Si diffusion via the O–Si⁴⁺–O path around site 40 in a-SiO<sub>2</sub> model A (∠Si–O–Si = 128°, 128°) | HSE06 (VASP, on a learned potential's structure) | formation energy referenced to the atom in crystalline Si 8.97 eV